First-principles data

| Compound | Space group | Case | Theory | Remark | Ballistic conductance (Fermi level shifted by -0.2 eV) [G₀] | Ballistic conductance (Fermi level shifted by -0.1 eV) [G₀] | Ballistic conductance (Fermi level shifted by +0.1 eV) [G₀] | Ballistic conductance (Fermi level shifted by +0.2 eV) [G₀] |
|---|---|---|---|---|---|---|---|---|
| osmium monosilicide | Pm3̄m, #221 | free-standing [110] NW (diameter 0.97 nm), 24-atom Os₁₂Si₁₂ repeat unit, axial transport at 300 K | RPBE on rescaled r2SCAN geometries | not checked against measurements | 6.61 | 6.65 | 6.74 | 6.63 |